Simulation summary

PET-MAD-S 1.6 (machine-learned potential) gives Al4CuAg [P4/mcc, no. 124] a lowest q = 0 optical phonon frequency ν_opt (minus sign if imaginary) of 66.05 cm-1.
Stillinger-Weber (force field) predicts that HgCdSTe [Pmm2, no. 25] ((001) in-plane biaxial strain of -0.8%) has a lowest q = 0 optical phonon frequency ν_opt (minus sign if imaginary) of 42.94 cm-1.
PET-OMat-S (machine-learned potential) gives Sn2Zr4CN [P-3m1, no. 164] a lowest q = 0 optical phonon frequency ν_opt (minus sign if imaginary) of 66.26 cm-1.
r²SCAN predicts that Cu2NdGe2 [I4/mmm, no. 139] has a lowest q = 0 optical phonon frequency ν_opt (minus sign if imaginary) of 50.91 cm-1.